Simulation summary

formula, case, method, remark, direction-averaged optical permittivity
tetragonal (P42/nmc) ZrO2 with Zn on 6.25% of the cation sites and W on 6.25% of the cation sites, "stress-free, one quasi-random Zr28Zn2W2O64 cell", r²SCAN, "not checked against measurements; the tetragonal cell is distorted, and is tetragonal only on average", 5.07
polar orthorhombic (Pca21) Hf0.5Zr0.5O2 with Y on 9.38% of the cation sites and V on 9.38% of the cation sites, "stress-free, one quasi-random Hf13Zr13Y3V3O64 cell", LDA, not checked against measurements, 5.62
monoclinic (P21/c) ZrO2 with Sc on 6.25% of the cation sites and H on 3.12% of the anion sites, "stress-free, one quasi-random Zr30Sc2O62H2 cell", HSE06, not checked against measurements, 4.50
monoclinic (P21/c) HfO2 with Y on 6.25% of the cation sites and W on 3.12% of the cation sites, "stress-free, one quasi-random Hf29Y2WO64 cell", HSE06, not checked against measurements, 4.29